At the r2SCAN meta-GGA level, intermetallic La₅Ga (Cmmm) shows an average DOS within approximately ±0.2 eV of the Fermi level of 1.195 states/eV per atom, an unscreened plasma energy averaged over polarisation directions of 3.545 eV and a direction-averaged ρλ of 15.79 10⁻¹⁶ Ω m². According to r2SCAN+D3(BJ), Hf₂Zr₂S₃Se₅ (P3m1) has a formation energy per atom of -1.68 eV/atom. According to HSE06 hybrid DFT, open-framework Si (Si24) (+0.5% (010) biaxial strain) has a calculated band gap E_g of 1.03 eV. Measurements on unstrained Si (Si24, orthorhombic, Cmcm) find a band gap of 1.3 eV (direct, approximate value). At the DD-r2SCANH level, Ag₃TaSSe₃ (R3m) shows a calculated band gap E_g of 3.14 eV. At the BLYP level, B2 NiMn ([001] axis strained uniaxially by +1.5%) shows a magnetization M of 2.19 μB/atom. According to DFT-LDA, Be₂GeSiP₄ (I4̄) has an average electron effective mass of 0.33 mₑ. According to GGA-PBEsol, Cs2AuAs (Cmcm) (at 2 GPa) (remark: doubtful) has a static k value of 13.1. At the PET-MAD-S 1.6 (machine-learned potential) level, sodium lithium tin fluoride (NaLiSn₂F₆) (R3) shows a G_H of 8.69 GPa, an isotropic Young's modulus in the Voigt–Reuss–Hill (VRH) scheme of 22.77 GPa, a second-order elastic constant C11 of 44.05 GPa, a second-order elastic constant C12 of 24.87 GPa, a second-order elastic constant C13 of 7.49 GPa and a second-order elastic constant C33 of 25.74 GPa. According to r2SCAN meta-GGA, iron aluminum silicide (Fe₂AlSi) (P4/mmm) (-1.2% (100) biaxial strain) has a lowest zone-center optical phonon frequency (negative if imaginary) of 226.8 1/cm. According to MEAM (force field), Ti3Pt (Pm-3n) (at 3 GPa) has a lowest zone-center optical phonon frequency (negative if imaginary) of 108.5 1/cm. At the DD-RSH-CAM level, Cs₆Te₂SeS (P3) shows a calculated band gap E_g of 3.79 eV. At the GGA-PBEsol level, zirconium aluminum carbide (Zr₂AlC) (R3̄m) shows a volume of 16.9 Å³ per atom.